Computed values

Formula  System  Theory  Remark  Result
freestanding (001)-oriented Hf0.5Zr0.5O2 thin film 6 cation layers thick, cut from the ferroelectric orthorhombic Pca2_1 phase  polar axis c, Hf and Zr in alternate planes, 1×2 cell, with 2 × (OH⁻ added on the positive face and H⁺ added on the negative face), doped with 2 Nd for Hf and 1 O vacancy per 53 Å² cell, dopants in the middle layers  r2SCAN+rVV10  not checked against measurements; the doped film is only metastable; includes a rearrangement of a face  solution energy of neodymium for host + hexagonal Nd2O3 → Nd-doped host + monoclinic HfO2 0.037 eV per Nd
freestanding (001)-oriented ZrO2 thin film 6 cation layers thick, cut from the ferroelectric orthorhombic Pca2_1 phase  polar axis c, 1×2 cell, with 2 × (OH⁻ added on the positive face and H⁺ added on the negative face), doped with 2 Nd for Zr and 1 O vacancy per 53 Å² cell, dopants in the outermost cation layer at the polarization's negative face  LDA on r2SCAN+rVV10 geometries  not checked against measurements  solution energy of neodymium for host + hexagonal Nd2O3 → Nd-doped host + monoclinic ZrO2 -0.626 eV per Nd